CdHg3Se4 [P-43m]; LDA (remark: doubtful: it includes the strain energy of another functional's geometry); energy of mixing from CdSe and HgSe in the F-43m structure 3.153 meV/atom
trigonal GaAlN2 [P3m1]; PET-OMAD-S (machine-learned potential); volume 11 Å³ per atom
Ga2NP [R3m], -2% uniaxial strain along [1-100]; PBEsol; density of states within about 0.2 eV of the Fermi level 0.076 states/eV per atom; Drude plasma energy (mean over directions) 1.736 eV; resistivity times mean free path, ρλ (mean over directions) 82.19 10⁻¹⁶ Ω m²; energy relative to the unstrained cell 2.722 meV/atom; uniaxial stress, positive in tension -2.851 GPa
orthorhombic WAlO4 [Cmmm], (010) biaxial strain, ε = +1.2%; MACE-MPA-0 (machine-learned potential) (remark: doubtful: it relaxed to a cell whose proportions differ from the given one's by over 8%; without LO-TO splitting); highest zone-center phonon 724 cm⁻¹
orthorhombic BeZnS2 [Pmc21]; PBEsol; static dielectric constant 8
orthorhombic IrPtSi2 [Pmn21]; HSE06 (remark: doubtful: it includes the strain energy of another functional's geometry); formation energy -0.9 eV per atom
monoclinic Sr2MgTeO6 [C2/m]; OFR2; volume 12 Å³ per atom
orthorhombic CaMgGe3 [Pmn21]; PET-OMAD-S (machine-learned potential); formation energy -0.2 eV per atom
NbAl [Cm]; HSE06 (remark: doubtful: it includes the strain energy of another functional's geometry); formation energy -0.3 eV per atom
orthorhombic TaNbCN [Pmm2]; r2SCAN-L; volume 11 Å³ per atom
rhombohedral PbSnS2 [R3m]; r²SCAN; lowest optical phonon at the zone centre (negative if imaginary) 40.81 cm⁻¹
tetragonal Ir2InGa [P4/mmm]; optPBE-vdW (remark: without LO-TO splitting); highest zone-center phonon 214 cm⁻¹
rhombohedral Na2MnSnCl6 [R3], using the Na2MnSnBr6 cell parameters; r²SCAN (remark: without LO-TO splitting); highest zone-center phonon 240 cm⁻¹
Au5GeSb [P4/mmm]; PBEsol; lowest optical phonon at the zone centre (negative if imaginary) 20.03 cm⁻¹; resistivity from phonons at 300 K (in the basal plane) 24.19 μΩ cm; resistivity from phonons at 300 K (along c) 48.23 μΩ cm; electron-phonon coupling constant λ 0.628; electrons' mean free path at 300 K 6.134 nm
trigonal CsYCdI6 [P312]; PBE0-1/3; lowest optical phonon at the zone centre (negative if imaginary) 25.39 cm⁻¹
tetragonal CdInAlTe4 [I-4]; PBEsol; elastic constant C13 23.46 GPa; elastic constant C33 39.46 GPa; elastic constant C44 22.36 GPa; Poisson's ratio (Hill average) 0.273; longitudinal speed of sound in a polycrystal 2.931 km/s; transverse speed of sound in a polycrystal 1.638 km/s
trigonal Li6PN [P-3m1], superlattice with 2/2 periodicity; PBEsol+D3(BJ); volume 11 Å³ per atom
rhombohedral CdZn4Se2Te3 [R3m], -1% [1-100] uniaxial strain; HISS+SOC; volume 27 Å³ per atom
Ag2AlBSe4 [I-4]; r²SCAN; formation energy -0.4 eV per atom
ZrNiGe half-Heusler, +3% biaxial strain parallel to (001), zero out-of-plane strain; r²SCAN; mean distance to the nearest neighbour 2.587 Å; shortest distance from Ni to its first shell of neighbours 2.587 Å; longest distance from Ni to its first shell of neighbours 2.587 Å
tetragonal BaIrGe [P4/nmm]; PBEsol; formation energy -0.6 eV per atom
AgCu2I4 [I-4]; PET-OMat-S (machine-learned potential); shear modulus (Hill average) 6.49 GPa; Young's modulus (Hill average) 17.19 GPa; elastic constant C11 21.07 GPa; elastic constant C12 13.59 GPa; elastic constant C13 14.07 GPa; elastic constant C33 22.29 GPa
hexagonal AgCuAl2O4 [P-6m2], -3.6% biaxial strain parallel to (0001), zero out-of-plane strain; HSE06; computed band gap 2.6 eV
rhombohedral TlFeB2O6 [R-3], using the InFeB2O6 cell parameters; PBEsol+SOC; computed band gap 0.4 eV